First-principles data

Si(111), with one F on each top Si atom, etch step (*Si)3Si• + CHF3(g) → (*Si)3SiF + CHF2(g) (the dangling bond taking F from CHF3), 1.15 nm² cell / transition-state theory on RPBE//r2SCAN+rVV10 (remark: r2SCAN+rVV10 missed its lab check on barriers; semilocal DFT tends to lower or remove radicals' barriers) / log10 of the rate of passing over the activation barrier in s⁻¹ per available site, gas reactant at 1 Torr, 25 °C -13.1 / log10 of the rate of passing over the activation barrier in s⁻¹ per available site, gas reactant at 1 Torr, 250 °C -6.2 / log10 of the rate of passing over the activation barrier in s⁻¹ per available site, gas reactant at 1 Torr, 600 °C -2.3